{"formula": "4H-SiC", "sg": "P63mc", "case": "sulfur–oxygen complex (S_C–O_C), 4H polytype, charge +1, spin 1/2, on the hexagonal site of C and the hexagonal site of C, about C1 symmetry, nucleus: Si with 3 C at 1.83 to 1.85 Å and 1 S at 2.18 Å, 3.05 Å from the atom with the most spin", "xc": "DFT-HSE06", "remark": "probably depends on the cell's size; sensitive to the k-mesh; rough, as it's sensitive to the k-mesh; the isotropic part lacks core polarization", "smallest-magnitude principal value of the ²⁹Si hyperfine tensor [MHz]": -1.56, "intermediate-magnitude principal value of the ²⁹Si hyperfine tensor [MHz]": -2.07, "²⁹Si A-tensor eigenvalue of greatest magnitude [MHz]": -17.3}
{"formula": "Si", "case": "gallium–gold complex (Ga_Si–Au_Si), charge -1, spin 1/2, about Cs symmetry, nucleus: Si with 4 Si at 2.35 to 2.37 Å, 2.36 Å from the atom with the most spin, mean of 2 alike", "xc": "DFT-HSE06", "remark": "the isotropic part lacks core polarization", "smallest-magnitude principal value of the ²⁹Si hyperfine tensor [MHz]": -12.8, "intermediate-magnitude principal value of the ²⁹Si hyperfine tensor [MHz]": -14.2, "²⁹Si A-tensor eigenvalue of greatest magnitude [MHz]": -25.0}